According to LAK, monoclinic La4 P1 Se1 Te2 [P2/m] (in the La4PTe2S lattice) has a density of electronic states g(E) within roughly 0.2 eV on either side of the Fermi level of 0.423 states/eV per atom.
At the PBEsol level, Pt2GeSi [Pmc21] shows a density of electronic states g(E) within roughly 0.2 eV on either side of the Fermi level of 0.237 states/eV per atom.
According to HSE06, Lu2SbO2 [I4/mmm] has a density of electronic states g(E) within roughly 0.2 eV on either side of the Fermi level of 0.102 states/eV per atom.
According to rev-vdW-DF2, HgTe [P-3m1] has a density of electronic states g(E) within roughly 0.2 eV on either side of the Fermi level of 0.116 states/eV per atom.
According to HSE06, monoclinic Au1 Cu1 Pd4 Sn4 [Pm] (uniaxially strained by +3.6% along [010]) has a density of electronic states g(E) within roughly 0.2 eV on either side of the Fermi level of 0.263 states/eV per atom and a σ_uniaxial (tensile > 0) of 3.771 GPa.
According to SG4, trigonal S5 Te1 Ti3 [P31m] has a density of electronic states g(E) within roughly 0.2 eV on either side of the Fermi level of 0.260 states/eV per atom.
According to BEEF-vdW, rhombohedral Ge4 Mo1 Ru3 [R3] has a density of electronic states g(E) within roughly 0.2 eV on either side of the Fermi level of 0.727 states/eV per atom.
At the PBEsol level, orthorhombic Ag1 La1 Si1 Zn2 [Imm2] shows a density of electronic states g(E) within roughly 0.2 eV on either side of the Fermi level of 0.369 states/eV per atom.
At the r2SCAN level, Zr3Ga3Al2 [Pmmm] shows a density of electronic states g(E) within roughly 0.2 eV on either side of the Fermi level of 0.452 states/eV per atom, a G_Hill of 68.57 GPa, an E_Hill of 169.2 GPa, a Poisson's ratio (Hill) of 0.234, a polycrystalline P-wave velocity of 5.668 km/s and a polycrystalline transverse sound velocity of 3.341 km/s.
At the r2SCAN level, tetragonal Co4 Ni1 [I4/mmm] (in the NiCu4 lattice) shows a density of electronic states g(E) within roughly 0.2 eV on either side of the Fermi level of 0.827 states/eV per atom, a spin polarization near the Fermi level of -68.61 % and a largest single-site spin moment (m_max) of 1.974 μB.
According to r2SCAN, cubic Ni7 Sn1 [Fm-3m] has a density of electronic states g(E) within roughly 0.2 eV on either side of the Fermi level of 0.965 states/eV per atom, a spin polarization near the Fermi level of -66.15 % and a largest single-site spin moment (m_max) of 0.851 μB.
At the rVV10 level, hexagonal Ni7 W1 [P-6m2] (remark: doubtful: the average over energy may be far from the value at the Fermi level itself, and can even change the other way) shows a density of electronic states g(E) within roughly 0.2 eV on either side of the Fermi level of 0.951 states/eV per atom.